DFT results

| Crystal | Space group | Case | experiment | Method | Remark | Result |
|---|---|---|---|---|---|---|
| cubic BaSrNiSbO₆ | F-43m, no. 216 | - | - | optB88-vdW | - | formation enthalpy -2.14 eV atom⁻¹ |
| tetragonal MnPd₁₄Au | P4/mmm, no. 123 | - | - | PBEsol | - | DOS within ~0.4 eV of E_F 1.417 states/eV per atom; spin polarization ratio near the Fermi energy 5.58 %; largest local spin magnetic moment μ_spin 3.977 μ_B |
| tetragonal Ca₂Ag₄ZnAl₃ | P-4m2, no. 115 | Li at the Ag position (site 3 of 3), on 1 of 16 sublattice sites | - | r2SCAN | doubtful: the cells may differ in a second way, such as a distortion that only some of them made, so their differences needn't come from the stated change | DOS within ~0.4 eV of E_F 0.467 states/eV per atom |
| rhombohedral Ti₂Cr₂C₃N(11-20) slab | R-3m, no. 166 | film thickness 5.9 Å | - | r2SCAN | - | surface energy 2.75 J/m² |
| monoclinic PdAu₃In₂ | C2/m, no. 12 | Cd at the Au position (next to 8 Au, 3 In and 1 Pd), on 1 of 18 sublattice sites | - | HSE06 | - | DOS within ~0.4 eV of E_F 0.260 states/eV per atom |
| VCoPt14 | P4/mmm | neutral Co-on-Pt antisite (site 3 of 5), 32-atom cell | - | EV93 | doubtful | total spin moment per cell 11.46 μ_B |
| cubic MnRhNiAl | F-43m, no. 216 | - | - | PBEsol | - | lowest zone-centre optic mode frequency (negative when imaginary) 185.2 cm⁻¹ |
| MnFe5Ni4 | P4mm | (110) surface, 6.9 Å film | - | PBEsol | - | net magnetization 1.95 μB/atom |
| NbCoP | P-62m | (10-10) surface, 15.6 Å film | - | r2SCAN | - | surface energy 2.68 J/m² |
| stannite Cu₂ZnSiTe₄ | I-42m, no. 121 | Sn at the Si position, on 1 of 4 sublattice sites | undoped Cu2ZnSiTe4 (stannite, I-42m): band gap = 1.47 eV (300 K, direct) | HSE06 | - | calculated maximum gap around the Fermi energy 0.819 eV; calculated occupied-unoccupied gap 0.819 eV |
| tetragonal InSn₅GaBi | P4/mmm, no. 123 | - | - | PBEsol+D3 | doubtful: it includes the strain energy of another functional's geometry | ΔE_mix vs. P4/mmm In₆GaBi and P4/mmm Sn₆GaBi 1.807 meV/atom |
| WMoPt4 | P4/mmm | - | - | r2SCAN+SOC | - | DOS within ~0.2 eV of E_F 0.606 states/eV per atom |
| cubic Ta₇Nb₉ | Pm-3m, no. 221 | - | - | HISS | - | DOS within ~0.4 eV of E_F 1.113 states/eV per atom |
| Cd4Zn4SSe7 | Pm | Tl substituting for Cd (site 4 of 4), 1 in 8 | - | r2SCAN+D4 | doubtful | total spin moment per cell 0.333 μ_B; largest local spin magnetic moment μ_spin 0.067 μ_B |
| rhombohedral LaRu₂NiGa₄(10-10) slab | R-3m, no. 166 | film thickness 6.0 Å | - | HSE12s | - | DOS within ~0.2 eV of E_F 0.404 states/eV per atom |
| cubic La₂ZnGe | Fm-3m, no. 225 | Gd at the La position, on 1 of 16 sublattice sites | - | HSE06 | - | substitutional energy 0.23 eV |